## V5S8 [C2/m]
PBEsol+DMFT results
largest lasting moment of a d shell in the paramagnet: 2.090 μB
largest instantaneous moment of a d shell: 2.479 μB

## Pb2Sn2ZnNi2 [Cm]
PBEsol+DMFT results
largest lasting moment of a d shell in the paramagnet: 0.042 μB
largest instantaneous moment of a d shell: 0.944 μB
mass enhancement of the quasiparticles: 1.122

## Cd2CoAs2O8 [P-1]
PBEsol+DMFT results
largest lasting moment of a d shell in the paramagnet: 2.875 μB
largest instantaneous moment of a d shell: 2.900 μB

## TiCr2O4 [C2/c], Nb-on-Ti substitution (Nb(Ti)), 1-in-4 replacement
PBEsol+DMFT results
largest lasting moment of a d shell in the paramagnet: 3.859 μB
largest instantaneous moment of a d shell: 3.926 μB

## Al3Ni3Co [Imm2]
PBEsol+DMFT results
largest lasting moment of a d shell in the paramagnet: 0.709 μB
largest instantaneous moment of a d shell: 1.515 μB
mass enhancement of the quasiparticles: 1.857

## RhBiF6 [R-3], Co-on-Rh substitution (Co(Rh)), 1-in-4 replacement
PBEsol+DMFT results
remark: doubtful: the run may have ended in a false, metastable or unconverged electronic or spin state
largest lasting moment of a d shell in the paramagnet: 2.849 μB
largest instantaneous moment of a d shell: 2.873 μB

## NbNi4P2 [P42/mnm], (001) surface, 3.5 Å film
PBEsol+DMFT results
largest lasting moment of a d shell in the paramagnet: 0.120 μB
largest instantaneous moment of a d shell: 1.740 μB
mass enhancement of the quasiparticles: 1.522

## VMoCr2N4 [P-6m2]
PBEsol+DMFT results
largest lasting moment of a d shell in the paramagnet: 0.632 μB
largest instantaneous moment of a d shell: 1.983 μB
mass enhancement of the quasiparticles: 1.665